{"formula": "low-density a-InGaZnO4 (ρ = 4.75 g/cm³)", "case": "O atom (bonded to 2 In and 1 Ga; 3.62 Å from the defect) at interstitial H (charge -1; as a hydroxyl; nearest metals Zn at 2.4 Å, In at 2.7 Å, In at 2.8 Å, Zn at 2.9 Å and In at 2.9 Å)", "xc": "HSE06 on r2SCAN geometries", "remark": "such values missed their lab check; a learned potential made the glass; metals trap two of the electrons, and in HSE06 such forms are almost never as stable as charge +1; includes a lasting rearrangement of the glass", "quadrupole coupling C_Q of ¹⁷O [MHz]": 5.04}